Calculated properties

Ti3WRu4 (R-3m), (11-20) surface plane, 8.6-Å-thick slab by HSE12s -> calculated Eg 0.00 eV